Crystal, Symmetry, System, Theory, Result
Cd2SbI, I-42d, carriers: electrons, "a calculation of masses (PBEsol's bands fitted to HSE06's, with spin-orbit coupling)", "HSE06 conduction-band effective mass in the light-mass direction 0.12 m₀; largest principal electron effective mass (HSE06) 0.12 m₀; density of states effective mass for electrons mde with the HSE06 hybrid functional 0.11 m₀; assured m*_DOS,e (HSE06) 0.11 m₀; electron complexity factor (HSE06) 0.9; assured Nv*K* for electrons (HSE06) 0.9"
Pb2CaSrS4, P4mm, carriers: both, "a calculation of masses (PBEsol's bands fitted to HSE06's, with spin-orbit coupling)", "HSE06 conduction-band effective mass in the light-mass direction 0.19 m₀; density of states effective mass for electrons mde with the HSE06 hybrid functional 1.35 m₀; assured m*_DOS,e (HSE06) 1.35 m₀; electron complexity factor (HSE06) 10.3; assured Nv*K* for electrons (HSE06) 10.3; min[E_CB2(k) − E_CB1(k)] for k near the CBM (HSE06) 0.13 eV"
K2RhInH6, Fm-3m, carriers: electrons, "a calculation of masses (PBEsol's bands fitted to HSE06's, without spin-orbit coupling)", "HSE06 conduction-band effective mass in the light-mass direction 0.30 m₀; largest principal electron effective mass (HSE06) 0.30 m₀; density of states effective mass for electrons mde with the HSE06 hybrid functional 4.73 m₀; assured m*_DOS,e (HSE06) 4.73 m₀; electron complexity factor (HSE06) 63.0; assured Nv*K* for electrons (HSE06) 63.0"
CsGeIBr2, Amm2, carriers: electrons, "a calculation of masses (PBEsol's bands fitted to HSE06's, with spin-orbit coupling)", "HSE06 conduction-band effective mass in the light-mass direction 0.05 m₀; largest principal electron effective mass (HSE06) 1.03 m₀; density of states effective mass for electrons mde with the HSE06 hybrid functional 0.35 m₀; assured m*_DOS,e (HSE06) 0.35 m₀; electron complexity factor (HSE06) 3.6; assured Nv*K* for electrons (HSE06) 3.6"
YAuO2, P63/mmc, carriers: electrons, "a calculation of masses (PBEsol's bands fitted to HSE06's, with spin-orbit coupling)", "HSE06 conduction-band effective mass in the light-mass direction 0.34 m₀; largest principal electron effective mass (HSE06) 0.91 m₀; density of states effective mass for electrons mde with the HSE06 hybrid functional 1.04 m₀; assured m*_DOS,e (HSE06) 1.04 m₀; electron complexity factor (HSE06) 3.8; assured Nv*K* for electrons (HSE06) 3.8"
KYO2, P63/mmc, carriers: electrons, "a calculation of masses (PBEsol's bands fitted to HSE06's, without spin-orbit coupling)", "HSE06 conduction-band effective mass in the light-mass direction 0.60 m₀; largest principal electron effective mass (HSE06) 0.62 m₀; density of states effective mass for electrons mde with the HSE06 hybrid functional 0.80 m₀; assured m*_DOS,e (HSE06) 0.48 m₀; electron complexity factor (HSE06) 1.5; assured Nv*K* for electrons (HSE06) 1.0"
CaLiSb, P-62m, carriers: both, "a calculation of masses (PBEsol's bands fitted to HSE06's, with spin-orbit coupling)", "HSE06 conduction-band effective mass in the light-mass direction 0.12 m₀; largest principal electron effective mass (HSE06) 1.21 m₀; density of states effective mass for electrons mde with the HSE06 hybrid functional 0.54 m₀; assured m*_DOS,e (HSE06) 0.54 m₀; electron complexity factor (HSE06) 2.3; assured Nv*K* for electrons (HSE06) 2.3"
In2CaN2, P63/mmc, carriers: both, HSE06, "HSE06 conduction-band effective mass in the light-mass direction 0.11 m₀; largest principal electron effective mass (HSE06) 0.19 m₀; density of states effective mass for electrons mde with the HSE06 hybrid functional 0.15 m₀; assured m*_DOS,e (HSE06) 0.15 m₀; electron complexity factor (HSE06) 1.0; assured Nv*K* for electrons (HSE06) 1.0"
SnHfBa2O6, P4/mmm, carriers: electrons, "a calculation of masses (PBEsol's bands fitted to HSE06's, without spin-orbit coupling)", "HSE06 conduction-band effective mass in the light-mass direction 0.33 m₀; largest principal electron effective mass (HSE06) 0.50 m₀; density of states effective mass for electrons mde with the HSE06 hybrid functional 0.37 m₀; assured m*_DOS,e (HSE06) 0.37 m₀; electron complexity factor (HSE06) 1.0; assured Nv*K* for electrons (HSE06) 1.0"
Mg5SrSb2As2, P-3m1, carriers: electrons, "a calculation of masses (PBEsol's bands fitted to HSE06's, without spin-orbit coupling)", "HSE06 conduction-band effective mass in the light-mass direction 0.24 m₀; largest principal electron effective mass (HSE06) 1.13 m₀; density of states effective mass for electrons mde with the HSE06 hybrid functional 1.42 m₀; assured m*_DOS,e (HSE06) 1.42 m₀; electron complexity factor (HSE06) 8.9; assured Nv*K* for electrons (HSE06) 8.9"